First-principles data

Compound & Space group & System & Functional & Remark & Result \\
\hline
Nb3MoRu2 & P4/mmm & +0.75% uniaxial strain along [001] & WC & doubtful: the k-mesh, or the interpolation on it, may be too coarse & density of states within about 0.2 eV of the Fermi energy 0.798 states/eV per atom \\
Zr3TiC2Sn2 & P3m1 & - & HSE06 & - & formation energy -0.89 eV per atom \\
BeNi2Si & P4/mmm & - & HSE06 & - & density of states within about 0.2 eV of the Fermi energy 0.302 states/eV per atom; Fermi velocity averaged over the Fermi surface 8.695 10⁵ m/s; Voigt–Reuss–Hill shear modulus 70.42 GPa; E_Hill 189.2 GPa; C11 232.3 GPa; C12 190.2 GPa \\
C₇H₇BrN₂O & P-1, no. 2 & - & r2SCAN+D3(BJ) & - & unit-cell edge length a 7.162 Å; lattice parameter b 7.686 Å; unit-cell parameter c 8.241 Å; density ρ 1.906 g cm⁻³; average nearest-neighbor distance 1.184 Å \\
Ca₂Ag & P-62m, no. 189 & - & r2SCAN & - & formation energy -0.22 eV per atom \\
EuSrTi₂O₆ & I-42m, no. 121 & - & PBEsol & - & density of states within about 0.2 eV of the Fermi energy 1.070 states/eV per atom; spin polarization around the Fermi energy 86.95 %; highest spin magnetic moment among all atomic sites 6.430 μB \\
NbMn₈Fe₃ & P3m1, no. 156 & - & r2SCAN & doubtful: it relaxed to a cell whose proportions differ from the given one's by over 8% & bulk modulus B_0 76 GPa \\
TaMoIr₆ & P-6m2, no. 187 & - & MACE-MPA-0 (machine-learned potential) & - & Voigt–Reuss–Hill shear modulus 186.9 GPa; E_Hill 480.2 GPa; C11 660.9 GPa; C12 249.9 GPa; C13 228.6 GPa; C33 611.9 GPa \\